Task: estimate the one-shot HSE06 on r2SCAN+rVV10 orbitals and geometries result for a freestanding (10-10)-oriented film of wurtzite ZnO (P63mc, 6 cation layers thick) (2×1 cell, with 1 NH3 taken up on each face per 34 Å² cell) (remark: not checked against measurements; sensitive to the arrangement of H; the k-mesh can miss a band edge).
Answer: χ (from bulk CBM, face with higher E_vac) 2.57 eV and χ (bulk CBM, lower-E_vac side) 2.54 eV

Q: What does one-shot HSE06 on r2SCAN+rVV10 orbitals and geometries give for a Pca2_1 ZrO2 (001) slab in vacuum (8 cation layers) (polar axis c, with 2 H2O taken up on each face and 1 × (H⁺ taken off on the positive face and H⁺ added on the negative face) per 27 Å² cell) (remark: not checked against measurements; sensitive to the arrangement of H; the k-mesh can miss a band edge)?
A: The bulk-referenced electron affinity (positive polarization face) is 1.24 eV and the electron affinity of the P− face measured from the bulk EC is 0.59 eV.

Task: estimate the r2SCAN+rVV10 result for a free-standing α-Al2O3(0001) slab (corundum, R-3c) with 8 cation layers (indexed on a 4.8 × 4.8 × 13.0 Å cell, with 1 HF taken up on each face per 20 Å² cell) (remark: not checked against measurements; sensitive to the arrangement of H; the k-mesh can miss a band edge).
Answer: electron affinity measured from the bulk EC to the mean of the two surface vacuum levels 2.56 eV

Task: estimate the one-shot HSE06 on r2SCAN+rVV10 orbitals and geometries result for a Pca2_1 Hf0.5Zr0.5O2 (101) slab in vacuum (8 cation layers) (polar axis c, Hf and Zr in alternate planes, with 1 × (NH2⁻ added on the positive face and H⁺ added on the negative face) per 37 Å² cell) (remark: not checked against measurements; sensitive to the arrangement of H; the k-mesh can miss a band edge).
Answer: bulk-referenced electron affinity (positive polarization face) 1.54 eV and electron affinity of the P− face measured from the bulk EC 1.12 eV

Q: What does r2SCAN+rVV10 give for an antipolar o-HfO2 (100) film (Pbca, freestanding, 6 cation layers thick) (indexed on a 10.0 × 5.2 × 5.0 Å cell, in-plane lattice relaxed, with areas as cut, bare) (remark: not checked against measurements; the k-mesh can miss a band edge)?
A: The electron affinity measured from the bulk EC to the mean of the two surface vacuum levels is 3.14 eV.

Q: What does r2SCAN+rVV10 give for anatase TiO2 (101) (bulk I41/amd, free-standing slab, 4 cation layers) (2×1 cell, with 1 NH3 taken up on each face per 39 Å² cell) (remark: not checked against measurements; sensitive to the arrangement of H; the k-mesh can miss a band edge)?
A: The χ (from bulk CBM, face with higher E_vac) is 3.24 eV and the χ (bulk CBM, lower-E_vac side) is 3.21 eV.

Task: estimate the one-shot HSE06 on r2SCAN+rVV10 orbitals and geometries result for a free-standing (10-11) film of 4 cation layers cut from hexagonal (P-3m1) La2O3 (indexed on a 3.9 × 3.9 × 6.1 Å cell, bare) (remark: not checked against measurements; the k-mesh can miss a band edge).
Answer: electron affinity measured from the bulk EC to the mean of the two surface vacuum levels -2.57 eV

Task: estimate the one-shot HSE06 on r2SCAN+rVV10 orbitals and geometries result for free-standing SnO2 in the rutile structure (P42/mnm, (101) slab, thickness = 6 cation layers) (with 1 HF taken up on each face per 27 Å² cell) (remark: not checked against measurements; sensitive to the arrangement of H; a one-shot gap may be too wide; the k-mesh can miss a band edge).
Answer: Eea averaged over the two sides 6.28 eV and computed VBM–CBM gap (counting any surface states) 2.98 eV